DFT results

MACE-MPA-0 (machine-learned potential) gives a neutral Cr antisite on the W site in CrMn₄W (F-43m) (relative to the pure elements, supercell of 24 atoms) (remark: doubtful: the cells may differ in a second way, such as a distortion that only some of them made, so their differences needn't come from the stated change) a defect formation enthalpy ΔH_f of 0.74 eV. GGA-PBEsol gives a substitutional Ta impurity at the Mo site in strontium molybdate (P2₁/c) (1 out of 4) a substitution energy of 0.56 eV. GFN1-xTB (tight binding) predicts that a substitutional Sb impurity at the Ge site (site 4 of 4) in CGe₄Si₅ (P1) (1 out of 12) has a DOS within ~0.4 eV of E_F of 0.195 states/eV per atom. HSE predicts that a substitutional Mn impurity at the Fe site (site 2 of 5) in B₄CoFe₇ (Amm2) (1 out of 21) has a DOS within ~0.4 eV of E_F of 0.300 states/eV per atom, a spin polarization near the Fermi level of -19.49 %, a total magnetization of the cell of 63.1 μB and a largest atomic spin magnetic moment of 3.422 μB. HSE gives a Hg₃STe₂(1 0 0) slab (I-4m2) (6.7 Å thick) an electron affinity (EA) of 4.28 eV. HSE gives GePtTa (Pnma) a ΔH_f of -0.57 eV/atom. GGA-PBEsol predicts that Rb₂SnTe₄Zn₂ (C2/m) has a bulk elastic modulus of 23 GPa. GGA-PBEsol gives Pd6Cu6In2Sn (C2/m) an atomic volume of 14.4 Å³/atom.